Computed values

- NbS2Cl2 (C2/m): vdW-DF-cx formation enthalpy -1.2 eV atom⁻¹
- TiBr2 (P-3m1): HSEsol lattice constant a 3.806 angstrom, c-axis length 6.578 angstrom [expt.: a = 3.629, c = 6.492 Å (CdI2 type)]